DFT results

## amorphous oxide with a metal composition of In:Ga:Zn = 1:3:2, O atom (bonded to 1 In, 1 Ga and 1 Zn; 3.14 Å from the defect) at an O vacancy (charge 0; the missing O was bonded to 1 In, 1 Ga and 1 Zn; nearest metals Ga at 1.4 Å, Zn at 1.6 Å, In at 2.4 Å, Ga at 3.1 Å and In at 3.4 Å)
r²SCAN results
remark: not checked against measurements; a learned potential made the glass; with the core hole its sign may differ
initial-state O 1s binding energy relative to the average for oxygen in the defect-free film: -0.15 eV
O 1s binding energy shift in the initial-state approximation, relative to the same atom without the defect: 0.35 eV

## amorphous oxide with a metal composition of In:Ga:Zn = 5:1:6, O atom (bonded to 1 Ga and 2 Zn; 1.99 Å from the defect) at interstitial H (charge +1; as a hydroxyl; nearest metals Zn at 2.6 Å, Ga at 2.7 Å, Zn at 2.8 Å, Zn at 2.8 Å and In at 2.9 Å)
r²SCAN results
remark: not checked against measurements; a learned potential made the glass; without the cell's charged background, about 0.2 eV higher per unit of positive charge; with the core hole its sign may differ
initial-state O 1s binding energy relative to the average for oxygen in the defect-free film: -0.04 eV
O 1s binding energy shift in the initial-state approximation, relative to the same atom without the defect: 0.46 eV

## monoclinic HfO2(001) between Ti3AlC(001) electrodes, model's only O atom bonded to three Hf and one Ti in the monoclinic HfO2(001) in a stack
PBEsol on r2SCAN geometries results
remark: atoms' shifts narrowly missed their lab check; one small model of the interface; the stack's own moments are left out; the shift's zero is unsure by a few tenths of an eV
initial-state O 1s binding-energy shift (relative to the mean line 3 to 5.5 Å from the metal in the monoclinic HfO2(001)): -0.04 eV

## amorphous oxide with a metal composition of In:Ga:Zn = 1:4:1, O atom (bonded to 1 In and 3 Ga; 3.99 Å from the defect) at an O vacancy holding one H (charge +1; as H on metal; the missing O was bonded to 3 Ga; nearest metals Ga at 1.8 Å, Ga at 2.0 Å, Ga at 2.1 Å, Ga at 2.8 Å and Ga at 3.4 Å)
r²SCAN results
remark: not checked against measurements; a learned potential made the glass; without the cell's charged background, about 0.2 eV higher per unit of positive charge; with the core hole its sign may differ
initial-state O 1s binding energy relative to the average for oxygen in the defect-free film: 0.33 eV
O 1s binding energy shift in the initial-state approximation, relative to the same atom without the defect: 0.22 eV

## amorphous oxide with a metal composition of In:Ga:Zn = 3:1:1, O atom (bonded to 3 Ga; 3.03 Å from the defect) at an O vacancy (charge 0; the missing O was bonded to 2 In and 2 Zn; nearest metals In at 1.7 Å, Zn at 2.1 Å, In at 2.2 Å, Zn at 2.6 Å and Ga at 3.2 Å)
r²SCAN results
remark: not checked against measurements; a learned potential made the glass; with the core hole its sign may differ
initial-state O 1s binding energy relative to the average for oxygen in the defect-free film: 0.85 eV
O 1s binding energy shift in the initial-state approximation, relative to the same atom without the defect: 0.12 eV

## InGaZnO4 (amorphous, quench rate = 3 K/ps), O atom (bonded to 2 In and 1 Ga; 2.60 Å from the defect) at an O vacancy (charge +2; the missing O was bonded to 1 In and 2 Ga; nearest metals Ga at 2.2 Å, In at 2.5 Å, Ga at 2.7 Å, Ga at 3.2 Å and In at 3.7 Å)
r²SCAN results
remark: not checked against measurements; a learned potential made the glass; includes a lasting rearrangement of the glass; without the cell's charged background, about 0.2 eV higher per unit of positive charge; with the core hole its sign may differ
initial-state O 1s binding energy relative to the average for oxygen in the defect-free film: 0.12 eV
O 1s binding energy shift in the initial-state approximation, relative to the same atom without the defect: 0.09 eV

## indium zinc oxide (amorphous, 1 In per 1 Zn), O atom (bonded to 4 Zn; 3.01 Å from the defect) at an O vacancy holding one H (charge +1; as H on metal; the missing O was bonded to 1 In and 3 Zn; nearest metals Zn at 1.7 Å, In at 2.2 Å, Zn at 2.4 Å, Zn at 2.5 Å and In at 3.3 Å)
r²SCAN results
remark: not checked against measurements; a learned potential made the glass; without the cell's charged background, about 0.2 eV higher per unit of positive charge; with the core hole its sign may differ
initial-state O 1s binding energy relative to the average for oxygen in the defect-free film: 0.26 eV
O 1s binding energy shift in the initial-state approximation, relative to the same atom without the defect: -0.06 eV

## amorphous-phase In2O3, O atom (bonded to 4 In; 3.48 Å from the defect) at interstitial H (charge -1; as H on metal; nearest metals In at 1.9 Å, In at 1.9 Å, In at 2.7 Å, In at 2.7 Å and In at 3.4 Å)
r²SCAN results
remark: not checked against measurements; a learned potential made the glass; usually not the lowest form at this charge; includes a lasting rearrangement of the glass; without the cell's charged background, about 0.2 eV higher per unit of positive charge; with the core hole its sign may differ
initial-state O 1s binding energy relative to the average for oxygen in the defect-free film: 0.28 eV
O 1s binding energy shift in the initial-state approximation, relative to the same atom without the defect: 0.00 eV

## amorphous oxide with a metal composition of In:Ga:Zn = 4:1:1, O atom (bonded to 1 In, 2 Ga and 1 Zn; 3.80 Å from the defect) at interstitial H (charge -1; as a hydroxyl; nearest metals Zn at 2.3 Å, Ga at 2.5 Å, In at 2.5 Å, Zn at 2.7 Å and Ga at 2.8 Å)
r²SCAN results
remark: not checked against measurements; a learned potential made the glass; it may ionize in a larger cell; metals trap two of the electrons, and in HSE06 such forms are almost never as stable as charge +1; without the cell's charged background, about 0.2 eV higher per unit of positive charge; with the core hole its sign may differ
initial-state O 1s binding energy relative to the average for oxygen in the defect-free film: 0.19 eV
O 1s binding energy shift in the initial-state approximation, relative to the same atom without the defect: -0.28 eV

## amorphous oxide with a metal composition of In:Ga:Zn = 1:1:4, O atom (bonded to 3 In and 1 Zn; 3.89 Å from the defect) at interstitial H (charge +1; as a hydroxyl; nearest metals Zn at 2.5 Å, In at 2.6 Å, Ga at 2.7 Å, In at 2.8 Å and Zn at 2.9 Å)
r²SCAN results
remark: not checked against measurements; a learned potential made the glass; without the cell's charged background, about 0.2 eV higher per unit of positive charge; with the core hole its sign may differ
initial-state O 1s binding energy relative to the average for oxygen in the defect-free film: 0.06 eV
O 1s binding energy shift in the initial-state approximation, relative to the same atom without the defect: 0.05 eV

## amorphous Ga-Zn oxide (Ga:Zn = 5:1), O atom (bonded to 3 Ga; 2.98 Å from the defect) at an O vacancy holding one H (charge -1; as H on metal; the missing O was bonded to 3 Ga; nearest metals Ga at 1.6 Å, Ga at 1.8 Å, Ga at 2.1 Å, Ga at 3.4 Å and Ga at 3.4 Å)
r²SCAN results
remark: not checked against measurements; a learned potential made the glass; metals trap two of the electrons, and in HSE06 such forms are almost never as stable as charge +1; without the cell's charged background, about 0.2 eV higher per unit of positive charge; with the core hole its sign may differ
initial-state O 1s binding energy relative to the average for oxygen in the defect-free film: -0.08 eV
O 1s binding energy shift in the initial-state approximation, relative to the same atom without the defect: 0.07 eV

## amorphous In-Ga-Zn oxide (In:Ga:Zn = 2:2:1), O atom (bonded to 2 Ga and 1 Zn; to 1 In, 2 Ga and 1 Zn without the defect; 3.34 Å from the defect) at interstitial H (charge +1; as a hydroxyl; nearest metals Ga at 2.4 Å, Ga at 2.4 Å, In at 2.9 Å, In at 3.1 Å and Ga at 3.1 Å)
r²SCAN results
remark: not checked against measurements; a learned potential made the glass; without the cell's charged background, about 0.2 eV higher per unit of positive charge; with the core hole its sign may differ
initial-state O 1s binding energy relative to the average for oxygen in the defect-free film: 0.63 eV
O 1s binding energy shift in the initial-state approximation, relative to the same atom without the defect: 0.06 eV

## indium gallium oxide (amorphous, 2 In per 1 Ga), O atom (bonded to 3 In; 3.97 Å from the defect) at interstitial H (charge +1; as a hydroxyl; nearest metals Ga at 2.4 Å, In at 2.4 Å, Ga at 2.6 Å, Ga at 2.6 Å and In at 2.8 Å)
r²SCAN results
remark: not checked against measurements; a learned potential made the glass; includes a lasting rearrangement of the glass; without the cell's charged background, about 0.2 eV higher per unit of positive charge; with the core hole its sign may differ
initial-state O 1s binding energy relative to the average for oxygen in the defect-free film: -0.12 eV
O 1s binding energy shift in the initial-state approximation, relative to the same atom without the defect: 0.26 eV

## indium zinc oxide (amorphous, 1 In per 3 Zn), O atom (bonded to 4 Zn; 3.45 Å from the defect) at an O vacancy holding one H (charge -1; as H on metal; the missing O was bonded to 1 In and 3 Zn; nearest metals Zn at 1.9 Å, Zn at 2.0 Å, Zn at 2.1 Å, In at 2.1 Å and Zn at 3.0 Å)
r²SCAN results
remark: not checked against measurements; a learned potential made the glass; it may ionize in a larger cell; metals trap two of the electrons, and in HSE06 such forms are almost never as stable as charge +1; without the cell's charged background, about 0.2 eV higher per unit of positive charge; with the core hole its sign may differ
initial-state O 1s binding energy relative to the average for oxygen in the defect-free film: -0.22 eV
O 1s binding energy shift in the initial-state approximation, relative to the same atom without the defect: -0.14 eV

## gallium zinc oxide (amorphous, 1 Ga per 5 Zn), O atom (bonded to 1 Ga and 2 Zn; 2.90 Å from the defect) (the higher in shift of 2 such) at an O vacancy holding one H (charge -1; as H on metal; the missing O was bonded to 1 Ga and 2 Zn; nearest metals Zn at 1.8 Å, Zn at 2.1 Å, Zn at 2.7 Å, Zn at 2.7 Å and Ga at 2.9 Å)
r²SCAN results
remark: not checked against measurements; a learned potential made the glass; metals trap two of the electrons, and in HSE06 such forms are almost never as stable as charge +1; without the cell's charged background, about 0.2 eV higher per unit of positive charge; with the core hole its sign may differ
initial-state O 1s binding energy relative to the average for oxygen in the defect-free film: -0.34 eV
O 1s binding energy shift in the initial-state approximation, relative to the same atom without the defect: 0.29 eV

## amorphous Ga-Zn oxide (Ga:Zn = 1:1), O atom (bonded to 1 Ga and 3 Zn; 2.77 Å from the defect) at an O vacancy (charge 0; the missing O was bonded to 1 Ga and 3 Zn; nearest metals Ga at 1.6 Å, Zn at 1.8 Å, Zn at 2.5 Å, Zn at 2.7 Å and Ga at 3.6 Å)
r²SCAN results
remark: not checked against measurements; a learned potential made the glass; with the core hole its sign may differ
initial-state O 1s binding energy relative to the average for oxygen in the defect-free film: 0.21 eV
O 1s binding energy shift in the initial-state approximation, relative to the same atom without the defect: 0.10 eV